Computed values

Crystal & Symmetry & System & Theory & Change in relaxation volume upon pair formation [Å³] & Greatest distance moved by a host atom [angstrom] & QTAIM atomic charge q(B) [e] & Shortest boron-ruthenium distance [angstrom] & QTAIM atomic charge q(N) [e] & Shortest nitrogen-ruthenium distance [angstrom] \\
\hline
Ru & P63/mmc & B-N pair (interstitial B and interstitial N), 96-site supercell, 4.30 Å apart, sharing no host neighbours, B beside 6 Ru, N beside 6 Ru & DFT-r2SCAN & 0.1 & 0.13 & -0.04 & 2.02 & -1.09 & 2.00 \\